{"compound": "the second transition state in the aqueous cleavage of the Zn-O bond of Zn(OH)(H2O)2-OGa(OH)2(H2O) (a cluster model of an oxide of In, Ga, Zn or Sn, such as IGZO or ITO) by HF", "system": "3 further explicit waters, etchant at 1 mol/L, a path on which the metal first binds the new group; at this point: Zn-O breaks", "method": "B3LYP-D4/C-PCM", "length of the Zn–O bond to the leaving group [Å]": 2.647, "magnitude of the imaginary wavenumber [1/cm]": 113}
{"compound": "gaseous Zn(dmae)⁺", "system": "singlet, cation of: (2-dimethylaminoethoxo)zinc", "method": "ωB97X-D3(BJ)", "remark": "the ion is at best metastable", "distance between Zn and O [Å]": 1.800, "distance between Zn and N [Å]": 1.997, "N–Zn–O interatomic angle [°]": 100}
{"compound": "an intermediate of the gas-phase ligand exchange Al(CH3CH(CH3)O)(CH3)2 + Zn(C2H5)2 → Al(C2H5)(CH3)2 + Zn(CH3CH(CH3)O)(C2H5)", "system": "singlet, with both the old and the new bonds", "method": "ωB97X-D3(BJ)", "distance between the Zn and O atoms that become bonded in the reaction [Å]": 1.95, "Zn–O Mayer BO (bond made in the reaction)": 0.44}
{"compound": "second intermediate in the aqueous cleavage of the Zn-O bond of Zn(OH)(H2O)2-OIn(OH)2(H2O) (a cluster model of an oxide of In, Ga, Zn or Sn, such as IGZO or ITO) by oxalic acid", "system": "3 further explicit waters, etchant at 1 mol/L, a path on which the metal first binds the new group; at this point: with the bond whole and a new group other than water on the metal", "method": "B3LYP-D4/C-PCM", "length of the Zn–O bond to the leaving group [Å]": 1.994}
{"compound": "first transition state in the aqueous cleavage of the Zn-O bond of Zn(OH)(H2O)2-OGa(OH)2(H2O) (a cluster model of an oxide of In, Ga, Zn or Sn, such as IGZO or ITO) by HF", "system": "3 further explicit waters, etchant at 1 mol/L, a path on which the metal first binds the new group; at this point: Zn-F forms", "method": "B3LYP-D4/C-PCM", "length of the Zn–O bond to the leaving group [Å]": 1.980, "magnitude of the imaginary wavenumber [1/cm]": 103, "length of the partially formed Zn-F bond [Å]": 2.640, "angle between the forming bond and the leaving-group bond [°]": 67}
{"compound": "first transition state in the aqueous cleavage of the Zn-O bond of Zn(OH)(H2O)2-OZn(OH)(H2O)2 (a cluster model of an oxide of In, Ga, Zn or Sn, such as IGZO or ITO) by HO2⁻ (keeping its O-O bond)", "system": "3 further explicit waters, etchant at 1 mol/L, a path on which the metal first binds the new group; at this point: Zn-O forms and H transfer", "method": "B3LYP-D4/C-PCM", "length of the Zn–O bond to the leaving group [Å]": 2.052, "magnitude of the imaginary wavenumber [1/cm]": 642, "length of the partially formed Zn-O bond [Å]": 2.351, "angle between the forming bond and the leaving-group bond [°]": 77}
{"compound": "gaseous Zn(OAc)⁺", "system": "singlet, cation of: (acetato)zinc", "method": "ωB97X-D3(BJ)", "distance between the central Zn atom and a coordinating O atom [Å]": 1.938, "O–Zn–O valence angle [°]": 69}
{"compound": "first transition state in the aqueous cleavage of the Zn-O bond of Zn(OH)(H2O)2-OIn(OH)2(H2O) (a cluster model of an oxide of In, Ga, Zn or Sn, such as IGZO or ITO) by HF with H3O⁺", "system": "3 further explicit waters, etchant at 1 mol/L, its parts already together, a path on which the metal first binds the new group; at this point: Zn-F forms", "method": "B3LYP-D4/C-PCM", "length of the Zn–O bond to the leaving group [Å]": 1.957, "magnitude of the imaginary wavenumber [1/cm]": 105, "length of the partially formed Zn-F bond [Å]": 2.607, "angle between the forming bond and the leaving-group bond [°]": 86}
{"compound": "transition state in the aqueous cleavage of the Zn-O bond of Zn(OH)(H2O)2-OGa(OH)2(H2O) (a cluster model of an oxide of In, Ga, Zn or Sn, such as IGZO or ITO) by water", "system": "3 further explicit waters, in pure water, hydrolysis; at this point: Zn-O breaks", "method": "B3LYP-D4/C-PCM", "length of the Zn–O bond to the leaving group [Å]": 2.929, "magnitude of the imaginary wavenumber [1/cm]": 63}
{"compound": "the intermediate in the aqueous cleavage of the Zn-O bond of Zn(OH)(H2O)2-OZn(OH)(H2O)2 (a cluster model of an oxide of In, Ga, Zn or Sn, such as IGZO or ITO) by HF2⁻", "system": "3 further explicit waters, etchant at 1 mol/L, a path on which the metal first binds the new group; at this point: with the bond whole and a new group other than water on the metal", "method": "B3LYP-D4/C-PCM", "length of the Zn–O bond to the leaving group [Å]": 1.978, "new Zn–F bond length [Å]": 1.951, "angle of the new bond relative to the bond to the leaving group [°]": 105}
{"compound": "third transition state in the aqueous cleavage of the Zn-O bond of Zn(OH)(H2O)2-OSn(OH)3 (a cluster model of an oxide of In, Ga, Zn or Sn, such as IGZO or ITO) by oxalic acid", "system": "3 further explicit waters, etchant at 1 mol/L, a path on which the metal first binds the new group; at this point: Zn-O breaks", "method": "B3LYP-D4/C-PCM", "length of the Zn–O bond to the leaving group [Å]": 2.705, "magnitude of the imaginary wavenumber [1/cm]": 80}
{"compound": "first transition state in the aqueous cleavage of the Zn-O bond of Zn(OH)(H2O)2-OIn(OH)2(H2O) (a cluster model of an oxide of In, Ga, Zn or Sn, such as IGZO or ITO) by HCl", "system": "3 further explicit waters, etchant at 1 mol/L, its parts already together, a path on which the metal first binds the new group; at this point: Zn-Cl forms", "method": "B3LYP-D4/C-PCM", "length of the Zn–O bond to the leaving group [Å]": 1.966, "magnitude of the imaginary wavenumber [1/cm]": 76, "length of the partially formed Zn-Cl bond [Å]": 3.043, "angle between the forming bond and the leaving-group bond [°]": 75}
{"compound": "reactant complex of the gas-phase ligand exchange Rh(acac)(cod) + Zn(C2H5)2 → Rh(C2H5)(cod) + Zn(C2H5)(acac)", "system": "singlet; acac: acetylacetonate, cod: 1,5-cyclooctadiene", "method": "ωB97X-D3(BJ)", "distance between the Zn and O atoms that become bonded in the reaction [Å]": 3.19, "Zn–O Mayer BO (bond made in the reaction)": 0.00}
{"compound": "transition state in the aqueous cleavage of the Zn-O bond of Zn(OH)(H2O)2-OSn(OH)3 (a cluster model of an oxide of In, Ga, Zn or Sn, such as IGZO or ITO) by water", "system": "3 further explicit waters, in pure water, hydrolysis; at this point: Zn-O breaks", "method": "B3LYP-D4/C-PCM", "length of the Zn–O bond to the leaving group [Å]": 2.853, "magnitude of the imaginary wavenumber [1/cm]": 71}
{"compound": "gaseous Zn(acac)2", "system": "name: bis(acetylacetonato)zinc", "method": "ωB97X-D3(BJ)", "distance between the central Zn atom and a coordinating O atom [Å]": 1.952, "smallest oxygen–zinc–oxygen angle [°]": 96, "maximum O-Zn-O angle [°]": 117}
{"compound": "transition state of the gas-phase ligand exchange Pt(acac)2 + Zn(C2H5)2 → Pt(C2H5)(acac) + Zn(C2H5)(acac)", "system": "singlet path; acac: acetylacetonate", "method": "ωB97X-D3(BJ)", "r_Zn–O (forming bond) [Å]": 2.25, "Mayer bond index for the forming Zn-O bond": 0.13}